DFT results

When tBuCOOH adsorbed on bare Co(0001) (coverage 1.19 per nm², intact) is calculated with rev-vdW-DF2, the shortest bond from adsorbate O to surface Co is 2.01 Å.